[DD-RSH-CAM] ZnAs2 (space group P21/c), Si on As's site, site 4e at 0.39 0.58 0.72: E(0/-1) - E_VBM = 0.03 eV, E_CBM - E(0/-1) = 0.90 eV
[HSE06] (100)-oriented cubic perovskite CsSrF3 surface, top layer SrF2, then CsF, from the bulk band edges: E_vac − E_CBM = -0.69 eV
[r2SCAN with HSE06 band edges] ZnBe2Se3 (space group No. 9), Al substituting for Be (Al_Be), 4a position (0.0, 0.25, 0.5), optimal growth conditions for forming this defect (remark: further charges may be stable): E_form at the VBM (q = +1) = -1.47 eV, E_form at the VBM (q = -1) = 4.71 eV, E_form at the VBM (q = -2) = 8.81 eV, E_form at the VBM (q = -3) = 12.43 eV
[HSE06] Ni3(PO4)2·8H2O (space group No. 12): calculated band gap of the monolayer = 4.69 eV
[r2SCAN with HSE06 band edges] cubic HfV2O7 (space group No. 205), Hf self-interstitial (Hf_i) (remark: further charges may be stable): E(+4/+3) - E_VBM = 2.33 eV, E_CBM - E(+4/+3) = 1.81 eV, E(+3/+2) - E_VBM = 2.71 eV, E_CBM - E(+3/+2) = 1.43 eV, E(+2/+1) - E_VBM = 3.02 eV, E_CBM - E(+2/+1) = 1.13 eV
[HSE06] 2H-SnS2 (space group No. 164), Sn self-interstitial (Sn_i) (remark: further charges may be stable): E(+4/+2) - E_VBM = 1.05 eV, E_CBM - E(+4/+2) = 1.27 eV, E(+2/0) - E_VBM = 2.00 eV, E_CBM - E(+2/0) = 0.32 eV
[r2SCAN+rVV10 with HSE06 band edges] Mg2CdZnSe4 (space group No. 121), Co substituting for Mg (Co_Mg), in the growth limit that most favours this defect: defect formation enthalpy with the Fermi energy at midgap = 0.14 eV
[r²SCAN] Bi2O2Te (space group I4/mmm), (001) surface, ending in half a plane of Te over Bi: Δz of surface Te (positive away from the slab center) = -0.18 Å
[r²SCAN] HfTeO5 (space group C2/c), (001) surface, ending in half a plane of Te over O: Δz of surface Te (positive away from the slab center) = 0.03 Å
[CCSD(T) embedded in RPA+] 3C-SiC, diffusion of interstitial N, q=+1, unpaired electrons: 2 (remark: If the spin changes on the way, to 0 unpaired electrons, the barrier in r2SCAN could be as low as 1.42 eV; If the spin changes on the way, to 0 unpaired electrons, the barrier in HSE06 could be as low as 1.19 eV; The region's orbitals weren't clearly set apart from the rest in both structures, so the two regions may not be alike; this method missed its lab check): activation energy for 3D migration = 2.70 eV
[r²SCAN] (010)-oriented LaAsS3 surface (space group No. 33), top layer S, then 2 S: surface energy σ = 0.49 J m-2
[HSE06] (11-20)-oriented CdZnSeS surface (space group No. 160), top layer CdZnSeS, then CdZnSeS, from the bulk band edges: E_vac − E_CBM = 4.30 eV